Calculated properties

Formula, Symmetry, System, Functional, Remark, Result
Cd₃HgS₂Se₂, "R3m, No. 160", +1.12% shear strain between [0001] and [11-20], Stillinger-Weber (force field), -, strain energy 0.300 meV per atom; shear component of the stress tensor 0.325 GPa
rutile GeO2, P42/mnm, +6.75% shear strain between [001] and [110], GGA-PBEsol, -, strain energy 19.58 meV per atom; shear component of the stress tensor 9.861 GPa
TiAuIn, F-43m, +3% biaxial strain in the (001) plane, GGA-PBEsol, -, strain energy 16.32 meV per atom; mean in-plane stress (negative in compression) 4.334 GPa
face-centered cubic gold, -, +2% uniaxial strain along [110], vdW-DF3-opt2, doubtful, strain energy 1.359 meV per atom